First-principles data

Task: estimate the r²SCAN result for HfTi4Se8 (space group R-3m).
Answer: mean Bader basin volume (Hf) 13.3 Å³, mean Bader basin volume (Ti) 10.2 Å³ and mean Bader basin volume (Se) 28.6 Å³

Task: estimate the r²SCAN result for Y$_{3}$ScZn$_{2}$ (space group Pmc2$_{1}$, no. 26).
Answer: energy of formation -0.27 eV/atom

Q: What does r²SCAN give for V$_{4}$GaSiC$_{2}$ (space group P-6m2, no. 187)?
A: The electrons per atom (filled shells, V 3d) is 3.9, the band centre from the Fermi level (filled shells, V 3d) is -2.76 eV, the electrons per atom (filled shells, Ga 4s) is 1.2, the band centre from the Fermi level (filled shells, Ga 4s) is -6.58 eV, the electrons per atom (filled shells, Ga 4p) is 2.3 and the band centre from the Fermi level (filled shells, Ga 4p) is -3.45 eV.

Q: What does r²SCAN shifted to the HSE06 gap give for Al$_{2}$Ge$_{2}$O$_{7}$ (space group C2/c, no. 15)?
A: The refractive index at 589 nm (nearly perpendicular to the bc plane) is 1.69, the refractive index at 589 nm (at 8° from c) is 1.70 and the refractive index at 589 nm (along b) is 1.70.